First-principles data

## AgPS3 [C2/m], S 2p3/2 core level
DFT-HSE06 results
VBM-referenced binding energy (BE): 161.11 eV

## Y₃GaO₆ [Cmc2₁], Y 3d5/2 core level
DFT-HSE06 results
VBM-referenced binding energy (BE): 153.16 eV